Simulation summary

r2SCAN gives MoW3Te3Se5 (space group Pm, no. 6) (remark: doubtful: it includes the strain energy of another functional's geometry) a ΔE_mix vs. Pm W3MoTe8 and Pm W3MoSe8 of -10.87 meV atom⁻¹.